Simulation summary

When one impact of a neutral 50 eV Ar atom on H/Si(100)-(2×1) (two H per dimer, one on each atom) (incident at 55° from the normal, on a line that passes 1.07 Å from H 1.4 Å above the top and 1.85 Å from Si at the top, slab at 0 K, at the moment of the greatest force on the projectile) is calculated with r2SCAN (remark: not checked against measurements; one trajectory, not a mean), the potential energy with respect to the substrate at rest and the projectile at infinite separation is 20.52 eV. When adsorbed CHC on θ-CuAl2(101) with mixed Al/Cu termination is calculated with optB88-vdW//rev-vdW-DF2 (remark: the same calculation in rev-vdW-DF2 missed its lab check), the E_f (vs. CH4(g), H2(g)) is 3.37 eV. We ran HSE06 at r2SCAN's lattice on F on O's site in HfZrO4 (space group Pc) (polar orthorhombic phase, Hf and Zr in alternate (001) planes, charge -1, at a 3-fold site of O, C1 symmetry) and found that its ⟨d(F–Zr)⟩ over 2 Zr neighbors of the defect F is 2.236 Å. We ran ωB97M-V/SMD//B3LYP-D4 with 12 explicit outer waters on the aqueous species VO(C5H7O2)(H2O)3⁺ (octahedral, doublet, ligand bound by 2 carbonyl O; ligand, in any protonation state: acetylacetonate) and found that its total outer-water charge (IAO) is 0.35 e. When a bilayer of GaSe-type GaInS2 (S-Ga-In-S from the bottom) sliding from AbbA BccB to AbbA CaaC stacking (sites lettered from the bottom, anions in capitals) is calculated with LDA (remark: not checked against measurements), the peak interlayer shear stress (out of AbbA BccB stacking) is 372 MPa. We ran PBEsol ΔSCF on r2SCAN+rVV10 geometries on a surface Ge atom (bonded to Si and 2 Ge, and to O of the adsorbate; 3.3 Å below the adsorbate-free surface's top heavy atom) beside reacted O2 (split into O (on Si) and O (on Ge and Si)) on Si0.5Ge0.5(100)-p(2×2) (clean, asymmetric-dimer model) (coverage 0.82 per nm²) (remark: one random arrangement of the alloy; a 3p hole stands in for the 3d one; other products may be lower) and found that its BE(Ge 3d5/2) relative to E_vac of the surface prior to adsorption (single-line experimental calibration) is 34.48 eV and its Ge 3d5/2 core-level shift with respect to the substrate line is 0.56 eV. When a C atom (in a molecule with no bond to the surface; bonded to 3 H and Si; one of 2 alike) of intact adsorbed SiMe2(OMe)2 on α-cristobalite SiO2 (101) with silanol number αOH = 4.9 nm⁻² (single silanols) (coverage 0.61 per nm²) is calculated with PBEsol ΔSCF on r2SCAN+rVV10 geometries (remark: its lab check passed, but had no case like this), the BE(C 1s) relative to E_vac of the surface prior to adsorption (single-line experimental calibration) is 290.11 eV. When an O atom (bonded to 2 In and 2 Zn; to 2 In and 1 Zn without the defect; 3.46 Å from the defect) at an O vacancy (charge +2; the missing O was bonded to 1 In, 1 Ga and 1 Zn; nearest metals Ga at 1.9 Å, Zn at 2.0 Å, In at 2.6 Å, Ga at 3.3 Å and Ga at 3.3 Å) in amorphous In-Ga-Zn oxide (In:Ga:Zn = 2:1:2) is calculated with HSE06 on r2SCAN geometries (remark: such values missed their lab check; a learned potential made the glass; includes a lasting rearrangement of the glass), the ¹⁷O NMR quadrupolar coupling parameter C_Q is -2.07 MHz.